crystal  system  theory  remark  sum of B atomic spin populations [electrons]  sum of N atomic spin populations [electrons]
h-BN  point defect N_{B}, expt. lattice, Q = -1, spin state S = 1/2, point symmetry ≈ Cs  DD-PBE0 on HSE06 geometries  a lower, rearranged state exists  0.15  0.85